## Fe₆Co₂PtNi₃ in Pm, No. 6, -1.2% biaxial strain in the (001) plane
SevenNet-0 (machine-learned potential) results
mean atomic volume: 11.7 Å³ per atom